Task: estimate the r2SCAN result for YScO2(O2) (space group Cm).
Answer: Debye average elastic wave velocity (vm) 4.42 km/s, maximum sound velocity over all directions 8.76 km/s, slowest speed of sound in any crystal direction 2.98 km/s, longitudinal acoustic impedance of the polycrystalline aggregate 35.6 MRayl and Cahill–Watson–Pohl κL,min at T = 300 K 1.31 W m⁻¹ K⁻¹